First-principles data

crystal; symmetry; functional; remark; result; measured
C20H24N6NiO4; P-1; r²SCAN+rVV10; -; "band gap pressure coefficient -17.8 meV/GPa; calculated V(dE_g/dV) 0.24 eV; calculated direct-gap volume deformation potential aV 0.06 eV; bulk modulus (K) 13.3 GPa"; -
cubic perovskite RbVF3; -; r²SCAN+U; -; "band gap pressure coefficient 22.4 meV/GPa; calculated V(dE_g/dV) -1.68 eV; calculated direct-gap volume deformation potential aV -2.23 eV; volume dependence of the magnetic moment, ∂ln m/∂ln V 0.08; bulk modulus (K) 75.1 GPa"; -
Mn3CrP6Te2O24; P1; r²SCAN+U; -; "band gap pressure coefficient 1.5 meV/GPa; calculated V(dE_g/dV) -0.06 eV; calculated direct-gap volume deformation potential aV -1.00 eV; volume dependence of the magnetic moment, ∂ln m/∂ln V 0.01; bulk modulus (K) 41.2 GPa"; -
MnSb2N4H8S4; C2/c; r²SCAN+rVV10; -; "band gap pressure coefficient -225 meV/GPa; calculated V(dE_g/dV) 6.40 eV; calculated direct-gap volume deformation potential aV 4.75 eV; volume dependence of the magnetic moment, ∂ln m/∂ln V 0.03; bulk modulus (K) 28.4 GPa"; -
Cu2MgSiS4; Pmn21; r2SCAN; -; "band gap pressure coefficient 66.7 meV/GPa; calculated V(dE_g/dV) -5.33 eV; calculated direct-gap volume deformation potential aV -5.33 eV; bulk modulus (K) 79.9 GPa"; -
rock-salt SrTe; -; r²SCAN+rVV10; -; "band gap pressure coefficient -69.1 meV/GPa; calculated V(dE_g/dV) 2.53 eV; calculated direct-gap volume deformation potential aV 1.82 eV; bulk modulus (K) 36.7 GPa"; bulk modulus 40 GPa
Pt(NO3)2; P2_1/c; r²SCAN+rVV10; -; "band gap pressure coefficient -71.2 meV/GPa; calculated V(dE_g/dV) 1.93 eV; calculated direct-gap volume deformation potential aV 1.86 eV; bulk modulus (K) 27.1 GPa"; -
BaYAgO3; P21/m; r2SCAN; -; "band gap pressure coefficient 28.1 meV/GPa; calculated V(dE_g/dV) -2.51 eV; calculated direct-gap volume deformation potential aV -2.60 eV; bulk modulus (K) 89.0 GPa"; -
Mn2TiO6; P-31m; r²SCAN+U; -; "band gap pressure coefficient 12.7 meV/GPa; calculated V(dE_g/dV) -3.06 eV; calculated direct-gap volume deformation potential aV -3.29 eV; volume dependence of the magnetic moment, ∂ln m/∂ln V 0.45; bulk modulus (K) 241 GPa"; -
NdSBr; P21/c; r²SCAN+rVV10; 4f levels left out; "band gap pressure coefficient -56.7 meV/GPa; calculated V(dE_g/dV) 2.43 eV; bulk modulus (K) 42.9 GPa"; -
SnN2F4; P-1; r²SCAN+rVV10; -; "band gap pressure coefficient -89.1 meV/GPa; calculated V(dE_g/dV) 1.05 eV; calculated direct-gap volume deformation potential aV 1.03 eV; bulk modulus (K) 11.8 GPa"; -
MnFe3Cr2(PO4)6; P1; r²SCAN+U; -; "band gap pressure coefficient 7.4 meV/GPa; calculated V(dE_g/dV) -1.14 eV; calculated direct-gap volume deformation potential aV -1.13 eV; volume dependence of the magnetic moment, ∂ln m/∂ln V 0.16; bulk modulus (K) 154 GPa"; -
Y3MnAlS7; P6_3; r2SCAN; -; "band gap pressure coefficient -28.6 meV/GPa; calculated V(dE_g/dV) 1.80 eV; calculated direct-gap volume deformation potential aV 1.66 eV; volume dependence of the magnetic moment, ∂ln m/∂ln V 0.15; bulk modulus (K) 62.8 GPa"; -
MgMo2O2(PO4)2; P1; r²SCAN+U; -; "band gap pressure coefficient -44.4 meV/GPa; calculated V(dE_g/dV) 3.89 eV; volume dependence of the magnetic moment, ∂ln m/∂ln V -0.16; bulk modulus (K) 87.7 GPa"; -
Tl2SrTa2O7; I4/mmm; r2SCAN; -; "band gap pressure coefficient -70.1 meV/GPa; calculated V(dE_g/dV) 4.23 eV; calculated direct-gap volume deformation potential aV 1.75 eV; bulk modulus (K) 60.3 GPa"; -
CoWTeO6; P21212; r²SCAN+U+rVV10; -; "band gap pressure coefficient -34.3 meV/GPa; calculated V(dE_g/dV) 2.36 eV; calculated direct-gap volume deformation potential aV 2.70 eV; volume dependence of the magnetic moment, ∂ln m/∂ln V 0.04; bulk modulus (K) 68.8 GPa"; -